First-principles data

N2O9Ti7 (No. 12) by DFT (r2SCAN) => volume per atom 11 Å³/atom
La2Ge (I4/mmm) by DFT (r2SCAN) => volume per atom 30 Å³/atom
AgBr6CuHgZn (No. 5) by r2SCAN+rVV10 => volume per atom 28 Å³/atom
C5Mo2Nb4 (No. 12) by DFT (r2SCAN) => volume per atom 12 Å³/atom
Au3BiLa3Sb3 (No. 5) by hybrid DFT (HSE06) => volume per atom 27 Å³/atom
BaK2Ni3O6 (No. 2) by r2SCAN+U => volume per atom 15 Å³/atom
AsCdCl2GeInSe (No. 164) by DFT (r2SCAN) => volume per atom 27 Å³/atom
Nb5ReTi4 (No. 83) by DFT (r2SCAN) => volume per atom 17 Å³/atom
Ag3Ga3O12W2 (No. 230) by r2SCAN+U => volume per atom 12 Å³/atom
CaMg(O2)2 (P21/c) by r2SCAN+rVV10 => volume per atom 11 Å³/atom
BaHgMgSb2 (No. 156) by HSE06+D3 => volume per atom 30 Å³/atom
K8Pd6SiSe12F6 (R-3m) by hybrid DFT (HSE06) => volume per atom 24 Å³/atom